First-principles data

* ruthenium platinum boride (RuPt₁₅B₁₆) in Cm: r2SCAN bulk modulus 200 GPa
* manganese ruthenium silicide (Mn₂RuSi) in F4̄3m: r2SCAN density 7.81 g/cm³, energy above competing phases 58 meV/atom, cohesive energy 4.72 eV/atom, states at Fermi level 0.56 per eV per atom